First-principles data

Calculations on ordered AgMg₂.₅Cd₁.₅I₉ (#150) (anion: I) with r2SCAN+rVV10 yield a hydrolysis reaction energy ΔE for HI generation of -0.14 eV per H₂O.